Calculated properties

| Compound | Symmetry | System | Method | Elastic constant C33 [GPa] | Elastic constant C44 [GPa] | Poisson's ratio (Hill average) | Longitudinal speed of sound in a polycrystal [km/s] | Transverse speed of sound in a polycrystal [km/s] | Elastic Debye temperature [K] |
|---|---|---|---|---|---|---|---|---|---|
| ScPdAs2 | P4/nmm | - | DFT-PBEsol | 157.8 | 49.53 | 0.314 | 4.770 | 2.483 | 321.1 |
| Mg2Ir3Ga | R-3m | same cell size and shape as Mg2Co3Ga | DFT-r2SCAN | 380.7 | 66.84 | 0.413 | 5.484 | 2.108 | 295.8 |
| Al5PtNi2 | I4/mmm | - | DFT-HSE06 | 181.9 | 74.48 | 0.322 | 5.849 | 2.996 | 421.9 |
| CuAl3P2S2 | P-4m2 | same cell size and shape as CuAl3P2Se2 | PBEsol+U+SOC | 89.99 | 47.45 | 0.230 | 6.401 | 3.789 | 452.8 |